DFT results

HSE06 gives Ni4Al(001) (space group Imma) (d_slab = 5.9 Å) (remark: doubtful: the cells may be in different spin or electronic states, so their differences needn't come from the stated change) a DOS within ~0.2 eV of E_F of 0.275 states/eV per atom, a degree of spin polarisation around E_F of -9.98 % and a largest atomic spin magnetic moment of 0.980 μ_B.

HSE12 predicts that calcium metavanadate(001) (space group C2/c) (d_slab = 11.1 Å) (remark: doubtful: it includes the strain energy of another functional's geometry) has a specific surface energy of 0.59 J/m^2.